Computed values

## Ag4SbSe5 (I4/m, No. 87)
r²SCAN results
shear modulus G: 23.6 GPa
tensile modulus: 63.5 GPa
Poisson's ratio (μ): 0.35
D_calc: 7.24 g/cc
inverse volume compressibility: 67.9 GPa
elastic anisotropy (universal index): 0.56

## uranium americium oxide U2AmO6 (P2, No. 3)
r²SCAN+U results
D_calc: 11.13 g/cc

## Sr3CaI8 (R-3m)
r²SCAN+rVV10 results
E_form: -1.9 eV atom⁻¹

## SrCrF5 (P21/c)
r²SCAN+U shifted to the HSE06 gap results
photon energy hν at the 1 per micron onset of direct absorption: 5.45 eV
theoretical excess of the optical onset over the energy gap: 0.32 eV
photon energy hν at the 10 per micron onset of direct absorption: 6.99 eV
α_dir(589 nm): 0.00 per μm
limiting efficiency of a 0.5-micrometre-thick solar cell based on the direct absorption spectrum: 0.0 %

## IrPdZnAl (P4mm)
r²SCAN results
shear modulus G: 83.9 GPa
tensile modulus: 221 GPa
Poisson's ratio (μ): 0.32
D_calc: 11.8 g/cc
inverse volume compressibility: 199 GPa
elastic anisotropy (universal index): 0.66

## yttrium rhodium silicide YRh6Si4 (P-6m2, No. 187)
r²SCAN results
shear modulus G: 98.4 GPa
tensile modulus: 257 GPa
Poisson's ratio (μ): 0.31
D_calc: 8.60 g/cc
inverse volume compressibility: 220 GPa
elastic anisotropy (universal index): 0.19

## Sc-Co-Ga compound ScCoGa (P-62m, No. 189)
r²SCAN results
shear modulus G: 47.1 GPa
tensile modulus: 123 GPa
Poisson's ratio (μ): 0.31
D_calc: 6.23 g/cc
inverse volume compressibility: 107 GPa
elastic anisotropy (universal index): 0.61

## Nb-Pd-Pt compound NbPd6Pt2 (C2/m, No. 12)
r²SCAN results
mean atomic volume: 15 Å^3/atom

## europium magnesium niobium oxide Eu2MgNbO6 (P21/c, No. 14)
r²SCAN results
E_form: -3.2 eV atom⁻¹

## M'-lutetium tantalate (P2/c, No. 13)
r²SCAN results
electron density-of-states effective mass: 3.7 mₑ
electron effective density of states (Nc) at 300 K: 1.8e+20 cm⁻³
energy of the next conduction band above the lowest one: 0.11 eV
mh*: 2.7 mₑ
mdh*: 3.8 mₑ
effective valence band density of states (300 K): 1.9e+20 cm⁻³

## Au3InTiTe4 (P-43m)
r²SCAN+rVV10 shifted to the HSE06 gap results
α_dir(589 nm): 42 per μm
limiting efficiency of a 0.5-micrometre-thick solar cell based on the direct absorption spectrum: 24.9 %

## Ca-Zn-Ga compound Ca3Zn3Ga (C2/m, No. 12)
r²SCAN results
mean atomic volume: 24 Å^3/atom